DFT results

With r²SCAN+rVV10, we obtain for Zn2CrS4 (Pmn21, no. 31) a net magnetization of 0.00 Bohr magnetons per atom.
Calculations on Zr3O (P6/mmm) with PBEsol yield an E_form of -1.41 eV/atom.
With r²SCAN+U+rVV10, we obtain for TiCO3 (P-1) a ρ of 3.13 g/cm^3, an energy relative to competing phases of 41 meV/atom and a total density of states (TDOS) at E_F of 0.02 per eV per atom.
Calculations on CuNiO2 (1 0 -1) (C2/m, no. 12) with r2SCAN yield a VBM depth below vacuum of 4.96 eV.
Calculations on Ni3Mo2N4 (P2/m, no. 10) with r2SCAN yield a net magnetization of 0.12 Bohr magnetons per atom.
Calculations on Cu3FeO6 (Ia-3) with r²SCAN+U yield a ρ of 5.66 g/cm^3, an energy relative to competing phases of 172 meV/atom and a total density of states (TDOS) at E_F of 0.21 per eV per atom.
With r²SCAN+U, we obtain for AuCrF3 (Pmmn, no. 59) a mean atomic volume of 13.6 Å³/atom.
With r2SCAN, we obtain for Ca4Ga5As (Amm2, no. 38) a mean atomic volume of 23.9 Å³/atom.
With r²SCAN+U+rVV10, we obtain for Ni2SnRuO6 (R3) an E_form of -1.38 eV/atom.
With PBEsol+DMFT at 600 K, paramagnetic, we obtain for ZrTiN2 (P4/mmm) a DMFT mass enhancement of 1.20, a DMFT Sommerfeld coefficient C_el/T per formula unit of 4.8 mJ/(mol K²), a maximum root-mean-square z component of the instantaneous local moment in DMFT of 1.45 μB, a maximum single-axis long-lived local moment of the paramagnetic phase from DMFT of 0.16 μB and a DMFT-calculated electronic gap of the paramagnet of 0.0 eV.
Calculations on CuNiHfO4 (P-1, no. 2) with r²SCAN+U (remark: the magnetic order is undecided) yield a max. atomic moment of 1.68 μB and a magnetisation μ_0M of 0.16 T.
With r²SCAN+rVV10, we obtain for ScSiBi4 (P-1, no. 2) a mean atomic volume of 29.6 Å³/atom.
With r²SCAN+rVV10, we obtain for TaCo3CuAs4 (Pm, no. 6) a net magnetization of 0.42 Bohr magnetons per atom.
Calculations on Rb2FeAl3 (C2/m, no. 12) with r2SCAN yield a ρ of 2.20 g/cm^3, an energy relative to competing phases of 86 meV/atom, an energy of cohesion of 2.89 eV/atom and a total density of states (TDOS) at E_F of 0.39 per eV per atom.
Calculations on MnAl8B18 (R-3m) (double counting: fixed, bands: r2scan, kelvin: 600) with r²SCAN+DMFT at 600 K with a fixed double counting yield a magnetic-ion character at the poorer band edge in DMFT, set to 0 if gapless or if a wide band determines the gap of 0.00 %.
With r²SCAN+rVV10, we obtain for MgAuInS2 (P4mm) a ρ of 5.99 g/cm^3, an energy relative to competing phases of 196 meV/atom and an energy of cohesion of 3.67 eV/atom.
With r2SCAN, we obtain for K3CoTa4Si2O17 (C2/m) a mean atomic volume of 11.1 Å³/atom.
With r²SCAN+rVV10, we obtain for NbAsS5 (P-1, no. 2) a calculated direct gap E_g^dir of 1.45 eV.
With r²SCAN+U, we obtain for MnTcO3 (R3c, no. 161) a weak magnetic polarization (μ0M) of 4.8 mT.
With r²SCAN+rVV10, we obtain for Cu3AlP2 (Pna21, no. 33) a ρ of 5.14 g/cm^3, an energy relative to competing phases of 110 meV/atom, an energy of cohesion of 4.06 eV/atom and a total density of states (TDOS) at E_F of 0.07 per eV per atom.
With r2SCAN, we obtain for calcium orthosilicate (I-42d, no. 122) a rigidity modulus of 38 GPa and an E of 100 GPa. As measured, Ca2SiO4 (phase not stated) has a Young's modulus of 140 GPa.
With r2SCAN, we obtain for In9B (P-3m1, no. 164) a ρ of 7.09 g/cm^3, an energy of cohesion of 2.73 eV/atom and a total density of states (TDOS) at E_F of 0.40 per eV per atom.
With r2SCAN, we obtain for Li4O3 (R3m, no. 160) a net magnetization of 0.01 Bohr magnetons per atom.
With the RPA on the bulk modulus (on r²SCAN's orbitals), we obtain for Y3Cu4 (Immm, no. 71) a bulk modulus in the random-phase approximation of 74 GPa.